{"formula": "orthorhombic CaHfO3", "xc": "r2SCAN", "self-trapping energy for holes [eV]": 0.66, "depth of the in-gap state of the self-trapped hole [eV]": 1.89}
{"formula": "CaCo2Al4Si3", "sg": "P-3m1", "xc": "r2SCAN", "atomic volume [A^3/atom]": 16.6}
{"formula": "Na3YBr6", "sg": "P2_1/c", "xc": "r2SCAN+rVV10", "theoretical min. direct gap [eV]": 4.78}
{"formula": "ordered Cs0.5Rb1.5ZnO2", "sg": "Cm", "xc": "PBE", "total magnetic moment per atom [μ_B/atom]": 0.00}
{"formula": "MgCo6P4", "sg": "P-6m2", "xc": "r2SCAN", "crystallographic density Dx [g/cm3]": 6.79, "energy of cohesion [eV atom⁻¹]": 4.50, "density of states at the Fermi level [per eV per atom]": 0.40}
{"formula": "ZrMoP", "sg": "P-62m", "case": "(11-21) surface plane", "xc": "PET-MAD", "MLIP transition-state energy for N2 dissociation on MLIP-relaxed structures [eV]": -0.99, "ΔE_ads of undissociated N2 (relaxed and computed with an ML potential) [eV]": -1.77, "dissociative adsorption energy of N2 with fragments on neighboring sites, relaxed and evaluated with a machine-learned potential [eV]": -1.94}
{"formula": "Tb2Mg3Ni3", "sg": "Cm", "case": "(001) surface plane", "xc": "RPBE", "remark": "on the Tb side of (001), nearest to Ni", "RPBE energy barrier for dissociative chemisorption of N2(g) [eV]": 0.64, "DFT-RPBE N2 dissociation barrier relative to the adsorbed molecule [eV]": 1.24, "RPBE energy of the N2 dissociation transition state relative to the gas-phase molecule and clean surface [eV]": 0.64, "DFT-RPBE energy of side-by-side N2 dissociation products [eV]": -0.72}
{"formula": "RbTa2PS2", "sg": "P6_3/mmc", "xc": "r2SCAN+rVV10", "crystallographic density Dx [g/cm3]": 7.97, "energy of cohesion [eV atom⁻¹]": 5.74, "density of states at the Fermi level [per eV per atom]": 0.15}
{"formula": "YRhPb", "sg": "P-62m", "case": "(11-21) surface plane", "xc": "PBE", "surface energy γ [J m⁻²]": 0.93}
{"formula": "PmIr3Si2", "sg": "Imma", "case": "(101) surface plane", "xc": "RPBE", "adsorption energy of CH3 calculated with the RPBE functional [eV]": 0.47}
{"formula": "LiMg6Zn2ScO10", "sg": "C2/m", "xc": "HSE06", "theoretical energy band gap [eV]": 5.58}
{"formula": "TlBO2", "sg": "Cmc2_1", "xc": "HSE06", "theoretical energy band gap [eV]": 3.82}
{"formula": "Ra2Pt2SiP", "sg": "P21", "xc": "r2SCAN", "ΔHf [eV atom⁻¹]": -0.99}
{"formula": "CaI2", "sg": "P-3m1", "xc": "DD-RSH-CAM with spin-orbit coupling", "theoretical DD-RSH-CAM minimum direct gap minus fundamental gap [eV]": 0.60}
{"formula": "Ac2AgAu", "sg": "Fm-3m", "xc": "PBE", "ΔHf [eV atom⁻¹]": -0.53}
{"formula": "C54 TiSi2", "sg": "Fddd", "xc": "r2SCAN", "total magnetic moment per atom [μ_B/atom]": 0.00}